## CsRbSrH4 [Cmcm]
DFT-PBEsol results
lowest optical phonon at the zone centre (negative if imaginary): -102.1 cm⁻¹

## TiMoSi$_2$C$_4$ [P3m1]
PET-OMat-S (machine-learned potential) results
lowest optical phonon at the zone centre (negative if imaginary): 42.22 cm⁻¹

## Ti$_3$FeTe$_6$ [R-3]
PET-OMat-S (machine-learned potential) results
lowest optical phonon at the zone centre (negative if imaginary): 68.10 cm⁻¹

## In6IrTeSe [P-62c]
PET-MAD-S 1.6 (machine-learned potential) results
lowest optical phonon at the zone centre (negative if imaginary): 30.18 cm⁻¹

## tetragonal BaTiO3 [P4mm]
r2SCAN+D3(BJ)-ATM results
lowest optical phonon at the zone centre (negative if imaginary): -123.9 cm⁻¹
mean electronic relative permittivity: 5.517
long-wavelength refractive index (mean over directions): 2.349
birefringence (extraordinary less ordinary index): -0.139
expt.: electronic permittivity = 5.8 (square of refractive index), refractive index = 2.365 (at 546 nm), size of the birefringence = 0.056 (single crystal, at 546 nm, 298 K)

## Zr2Sn [P4/nmm]
PET-MAD-S 1.6 (machine-learned potential) results
lowest optical phonon at the zone centre (negative if imaginary): 73.25 cm⁻¹

## LaPd$_4$Al$_3$ [C2/m]
PET-OMat-S (machine-learned potential) results
lowest optical phonon at the zone centre (negative if imaginary): 73.38 cm⁻¹

## C$_6$H$_6$N$_2$O$_2$Te [P-1], at 0.5 GPa
r2SCAN+D3(BJ) results
lowest optical phonon at the zone centre (negative if imaginary): 36.01 cm⁻¹

## NbMo$_4$Co [F-43m]
DFT-PBEsol results
remark: not the ground state
lowest optical phonon at the zone centre (negative if imaginary): 60.42 cm⁻¹

## C5H9NO3S [P1]
PET-OMat-S+D3(BJ) (machine-learned potential) results
lowest optical phonon at the zone centre (negative if imaginary): 51.22 cm⁻¹

## Cd4HgSTe4 [Cm]
PET-OMAD-S (machine-learned potential) results
lowest optical phonon at the zone centre (negative if imaginary): 23.55 cm⁻¹

## NbW$_2$MoS$_8$ [P3m1]
rVV10 results
lowest optical phonon at the zone centre (negative if imaginary): 17.24 cm⁻¹

## Re$_3$MoS$_4$Te$_4$ [R3m]
MACE-MPA-0 (machine-learned potential) results
lowest optical phonon at the zone centre (negative if imaginary): 71.85 cm⁻¹

## Ag2BiI6In [R3]
DFT-PBEsol results
lowest optical phonon at the zone centre (negative if imaginary): 21.60 cm⁻¹

## WNi$_2$ [C2/m]
PET-OMat-S (machine-learned potential) results
lowest optical phonon at the zone centre (negative if imaginary): 127.5 cm⁻¹

## Ca2MgO3 [P-3m1]
DFT-r2SCAN results
lowest optical phonon at the zone centre (negative if imaginary): 169.2 cm⁻¹

## Mo$_2$InC [R3m]
PET-OMAD-S (machine-learned potential) results
lowest optical phonon at the zone centre (negative if imaginary): 88.50 cm⁻¹

## Lu$_3$TlC [Pm-3m]
DFT-r2SCAN results
lowest optical phonon at the zone centre (negative if imaginary): 78.88 cm⁻¹

## Ag$_2$CdSnS$_4$ [Ama2]
SevenNet-l3i5 (machine-learned potential) results
lowest optical phonon at the zone centre (negative if imaginary): 26.01 cm⁻¹

## Co$_3$IrGe$_4$ [C2/m]
SevenNet-0 (machine-learned potential) results
lowest optical phonon at the zone centre (negative if imaginary): 50.31 cm⁻¹

## AuCr2N [Pmmn]
PET-OMat-S (machine-learned potential) results
remark: not the ground state
lowest optical phonon at the zone centre (negative if imaginary): 76.24 cm⁻¹

## TaPt$_7$ [C2/m]
EAM (force field) results
lowest optical phonon at the zone centre (negative if imaginary): 53.38 cm⁻¹

## Nb$_5$Ir [Cmmm]
MACE-MPA-0 (machine-learned potential) results
lowest optical phonon at the zone centre (negative if imaginary): 109.9 cm⁻¹

## Hf$_6$NO [R-3]
SevenNet-0 (machine-learned potential) results
lowest optical phonon at the zone centre (negative if imaginary): 65.65 cm⁻¹